Simulation summary

1. AlInO₃ [Cc], uniaxially strained by -1.5% along [010]: GGA-PBE energy relative to the unstrained cell 1.025 meV/atom, uniaxial stress, positive in tension -1.309 GPa
2. GePdPt₇Si₇ [Pm], uniaxially strained by +0.75% along [001]: GGA-PBEsol density of states within about 0.4 eV of the Fermi level 0.271 states/eV per atom, energy relative to the unstrained cell 0.441 meV/atom, uniaxial stress, positive in tension 1.294 GPa
3. As₂GaIn [Fdd2]: r²SCAN energy relative to the Pmn21 order -6.997 meV/atom
4. AlGaInN₃ [P3m1]: PET-MAD-S 1.6 (machine-learned potential) elastic constant C44 71.03 GPa, Poisson's ratio (Hill average) 0.288, Vickers hardness (empirical estimate) 13.21 GPa, longitudinal speed of sound in a polycrystal 7.208 km/s, transverse speed of sound in a polycrystal 3.932 km/s, elastic Debye temperature 564.0 K
5. H₄Pb [Cmcm]: GGA-PBEsol density 6.102 g/cm³, mean distance to the nearest neighbour 1.129 Å, lattice constant a 3.914 Å, lattice constant b 11.93 Å, lattice constant c 4.926 Å, mean distance from the Pb site to its 3 nearest neighbours 2.892 Å
6. Hg₃Se₂Te [P6₃mc]: GGA-PBEsol formation energy -0.19 eV per atom
7. Al₂Mg₃S₆ [R3]: SevenNet-l3i5 (machine-learned potential) formation energy -1.25 eV per atom
8. HfN₃TaV [P3m1]: GGA-PBE volume 10.4 Å³ per atom
9. MoN [P6₃/mmc], -1.6% equibiaxial strain in (0001): r²SCAN strain normal to the (0001) plane 0.910 %
10. rutile GeO2 [P42/mnm], -0.5% biaxial strain in the (001) plane: HSE06@PBE calculated band gap 3.48 eV; vs expt.: unstrained GeO2 (rutile, P42/mnm): band gap = 4.68 eV
11. CuGeO2 [Cm]: vdW-DF-cx magnetic moment 0.00 μB per atom
12. BGaP₂ [P3m1]: GGA-PBE (remark: without LO-TO splitting) highest zone-center phonon 696 cm⁻¹
13. Al₂AsGa₆P₇ [P3m1], +2.25% equibiaxial strain in (0001): PET-OMat-S (machine-learned potential) energy relative to the unstrained cell 11.54 meV/atom, mean in-plane stress, positive in tension 3.673 GPa
14. SnGe4Pb [C2]: revPBE formation energy 0.21 eV per atom
15. CdCl₄Mg, freestanding sheet: GGA-PBE electron affinity 3.79 eV
16. BiNaS₂ [R-3m], +1.6% equibiaxial strain in (0001): LDA energy relative to the unstrained cell 3.584 meV/atom, mean in-plane stress, positive in tension 1.530 GPa